DFT results

Crystal & Space group & Case & Functional & Remark & Result & experimental value \\
\hline
free-standing 2H-MoS2 monolayer with an Pt interstitial inside the layer & - & - & r²SCAN+rVV10 & the same atoms are lower as another defect; such values missed their lab check & (0/-) CTL above the VBM 1.74 eV; (0/-) CTL below the CBM 0.03 eV; position of the 0/-1 defect transition level relative to E_vac -4.42 eV & - \\
1T-HfS2 & P-3m1 & P on S's site & r²SCAN+rVV10 with HSE06 band edges & this method missed its lab check & (0/-) CTL above the VBM 0.58 eV; (0/-) CTL below the CBM 1.27 eV & - \\
zinc-blende ZnTe & - & phosphorus substituting for tellurium & DD-RSH-CAM + a hydrogenic model with r²SCAN's band mass & spin-orbit coupling matters here, and is left out; this method missed its lab check & (0/-) CTL above the VBM 0.07 eV; (0/-) CTL below the CBM 2.73 eV & ZnTe (F-43m): defect level above the valence band 63.5 meV (for P, acceptor) \\
MgO & Fm-3m & interstitial H & DD-RSH-CAM & the host's gap may be too wide; this method missed its lab check & (+/-) CTL above the VBM 6.26 eV; (+/-) CTL below the CBM 2.27 eV & - \\
h-boron nitride & No. 194 & arsenic substituting for nitrogen & r²SCAN+rVV10 with HSE06 band edges + a polaron self-interaction correction & may be too deep; the host's gap may be too narrow & (+/0) CTL above the VBM 0.81 eV; (+/0) CTL below the CBM 4.71 eV & - \\
Al7ScN8 & No. 8 & iron substituting for scandium, ordered phase of the alloy & r²SCAN with HSE06 band edges & less sure for a partly filled d or f shell; a charge may not be stable; an unsure finite-size correction; the carriers may be the host's own; the host's gap may be too narrow; this method missed its lab check & (3+/2+) CTL above the VBM 0.27 eV; (3+/2+) CTL below the CBM 5.08 eV & - \\
α-aluminium oxide & No. 167 & nitrogen substituting for oxygen neighboring a vacancy on the oxygen sublattice, global-minimum configuration found for each charge state & r²SCAN & not checked against measurements & (0/-) CTL above the VBM 3.93 eV; linear pressure coefficient of ε(0/-1) − E_VBM -5 meV/GPa; pressure coefficient of the depth of the (0/-1) charge transition level below the conduction band edge 55 meV/GPa & - \\
wurtzite gallium mononitride & - & molybdenum substituting for gallium & DD-RSH-CAM & less sure for a partly filled d or f shell & (3+/2+) CTL above the VBM 1.15 eV; (3+/2+) CTL below the CBM 2.48 eV; (2+/+) CTL above the VBM 1.51 eV; (2+/+) CTL below the CBM 2.12 eV & - \\
Co adsorbed on a freestanding phosphorene monolayer & - & - & r²SCAN+rVV10 & the same atoms are lower as another defect; such values missed their lab check & (+/0) CTL above the VBM 0.28 eV; (+/0) CTL below the CBM 0.75 eV; position of the +1/0 defect transition level relative to E_vac -4.92 eV; (0/-) CTL above the VBM 1.34 eV; (0/-) CTL below the CBM -0.31 eV; position of the 0/-1 defect transition level relative to E_vac -3.86 eV & - \\
α-NbO2 & I41/a & Br on O's site, on the 16f site with 3 Nb neighbours at a mean 2.04 Å & DD-RSH-CAM & a lower state may be missing; this method missed its lab check & (+/0) CTL above the VBM 1.04 eV; (+/0) CTL below the CBM 0.48 eV & - \\
quartz (silicon(IV) oxide) & No. 154 & fluorine substituting for oxygen neighboring a vacancy on the silicon sublattice, global-minimum configuration found for each charge state & HSE & not checked against measurements & (0/-) CTL above the VBM 3.60 eV & - \\
scandium atom replacing tungsten in a free-standing 2H-WS2 monolayer & - & - & r²SCAN+rVV10+SOC & such values missed their lab check & (-/2-) CTL above the VBM 1.75 eV; (-/2-) CTL below the CBM -0.04 eV; position of the -1/-2 defect transition level relative to E_vac -3.97 eV & - \\
zinc-blende BP & F-43m & O on P's site & G0W0 from r²SCAN + r²SCAN relaxation energies & a lower state may be missing; a charge may not be stable; not converged with the cell's size; not checked against measurements & (0/-) CTL above the VBM 1.92 eV & - \\
an extra La atom in amorphous Si3N4 & - & mean over cells' lowest sites & r²SCAN+rVV10 on r²SCAN geometries & not checked against measurements; a learned potential made the glass; the guest binds to a flaw of the glass in some cells; a charge between them is left out, as it didn't stay on the guest & (3+/+) CTL above the VBM 0.94 eV & - \\
zinc-blende GeSi & F-43m & Ru on Ge's site & HSE & less sure for a partly filled d or f shell & (0/-) CTL above the VBM 0.91 eV; (0/-) CTL below the CBM 0.18 eV & - \\
substitutional C on the Sn site in freestanding 1T-SnS2 monolayer & - & - & r²SCAN+rVV10 & one charge is never the lowest in HSE06 (negative U); such values missed their lab check & (2+/+) CTL above the VBM 0.60 eV; (2+/+) CTL below the CBM 1.35 eV; position of the +2/+1 defect transition level relative to E_vac -6.51 eV; (+/0) CTL above the VBM 0.14 eV; (+/0) CTL below the CBM 1.82 eV; position of the +1/0 defect transition level relative to E_vac -6.98 eV & - \\
extra In atom in borosilicate glass with four B to 15 Si & - & averaged over the lowest-energy site in each cell & PBEsol on r²SCAN geometries & not checked against measurements; the glass is a bond-switching model; inside a band & (3+/+) CTL above the VBM -0.52 eV & - \\
interstitial Tl in organosilicate glass (SiCOH) with a CH3/Si ratio of 2/3 & - & averaged over the lowest-energy site in each cell & r²SCAN+rVV10 on r²SCAN geometries & not checked against measurements; the glass is a bond-switching model; charge or spin leaves the guest in some cells; inside a band & (2+/+) CTL above the VBM -1.15 eV & - \\
zinc-blende indium monoantimonide & No. 216 & sodium in an interstitial position & r²SCAN+rVV10 with HSE06 band edges + a hydrogenic model with r²SCAN's band mass & an unsure finite-size correction; a lower state may be missing; spin-orbit coupling matters here, and is left out; this method missed its lab check & (+/0) CTL above the VBM 0.36 eV; (+/0) CTL below the CBM 0.00 eV & - \\
zinc-blende ZnSe & No. 216 & silver substituting for zinc & r²SCAN with HSE06 band edges + a polaron self-interaction correction & less sure for a partly filled d or f shell; may be too deep; the host's gap may be too narrow; this method missed its lab check & (0/-) CTL above the VBM 0.75 eV; (0/-) CTL below the CBM 1.67 eV & ZnSe (F-43m): defect level above the valence band 431 meV (for Ag, acceptor, approximate value, photoluminescence) \\
α-Si3N4 & P31c & Nb on Si's site, on the 6c site with 4 N neighbours at a mean 1.74 Å & r²SCAN with HSE06 band edges & less sure for a partly filled d or f shell; the host's gap may be too narrow; this method missed its lab check & (+/0) CTL above the VBM 3.09 eV; (+/0) CTL below the CBM 3.04 eV; (0/-) CTL above the VBM 4.11 eV; (0/-) CTL below the CBM 2.02 eV & - \\
Cu on W's site in free-standing monolayer 2H-WSe2 & - & - & rev-vdW-DF2 & such values missed their lab check & (-/2-) CTL above the VBM 1.84 eV; (-/2-) CTL below the CBM -0.24 eV; position of the -1/-2 defect transition level relative to E_vac -3.47 eV & - \\
4H-carborundum & - & fluorine substituting for carbon neighboring fluorine in an interstitial position, global-minimum configuration found for each charge state & r²SCAN & not checked against measurements & (2+/+) CTL above the VBM 1.72 eV; linear pressure coefficient of ε(+2/+1) − E_VBM 5 meV/GPa; pressure coefficient of the depth of the (+2/+1) charge transition level below the conduction band edge -2 meV/GPa & - \\
cubic boron monoarsenide & No. 216 & phosphorus in an interstitial position & DD-RSH-CAM & a lower state may be missing; a charge may not be stable; this method missed its lab check & (+/0) CTL above the VBM 0.67 eV; (+/0) CTL below the CBM 1.13 eV & - \\
Al7GaN8 & No. 8 & sodium substituting for gallium, ordered phase of the alloy & HSE & the host's gap may be too narrow & (-/2-) CTL above the VBM 1.84 eV; (-/2-) CTL below the CBM 3.39 eV & - \\
Si2N2O & Cmc21 & Zn on Si's site, net spin 2 μB at charge 0 and 1 μB at charge -1, in a metastable form at charge -1 & HSE & - & (0/-) CTL above the VBM 1.25 eV; (0/-) CTL below the CBM 5.35 eV & - \\
monoclinic gallia & - & hydrogen in an interstitial position & r²SCAN with HSE06 band edges + a hydrogenic model with r²SCAN's band mass & a lower state may be missing; the host's gap may be too narrow & (+/0) CTL above the VBM 4.17 eV; (+/0) CTL below the CBM 0.03 eV & - \\
interstitial O in amorphous InGaZnO4 of low density (4.75 g/cm³) & - & mean over sites & r²SCAN & a learned potential made the glass; not checked against measurements, and a related check on crystals missed & (0/2-) CTL above the VBM 0.50 eV & - \\
wurtzite AlN & P63mc & Be on Al's site next to a vacancy of Al, net spin 2 μB at charge +2 and 1 μB at charge +1 & r²SCAN & the same atoms are lower as another defect; this method missed its lab check & (2+/+) CTL above the VBM 0.26 eV; (2+/+) CTL below the CBM 4.64 eV & - \\
c-elemental silicon & - & strontium at a substitutional site & HSE & not converged with the cell's size & (+/0) CTL above the VBM 0.49 eV; (+/0) CTL below the CBM 0.65 eV; (0/-) CTL above the VBM 0.76 eV; (0/-) CTL below the CBM 0.38 eV & Si (Fd-3m): defect level below the conduction band 0.28 eV (for Sr, donor) \\
C (carbon) & No. 227 & aluminum at a substitutional site neighboring arsenic at a substitutional site, global-minimum configuration found for each charge state & HSE & the pair may not be bound & (2+/+) CTL above the VBM 0.52 eV; linear pressure coefficient of ε(+2/+1) − E_VBM 8 meV/GPa; pressure coefficient of the depth of the (+2/+1) charge transition level below the conduction band edge -3 meV/GPa & - \\
zinc-blende gallium monophosphide & No. 216 & hydrogen in an interstitial position & G0W0 from r²SCAN + r²SCAN relaxation energies & not converged with the cell's size; not checked against measurements & (+/-) CTL above the VBM 1.40 eV & - \\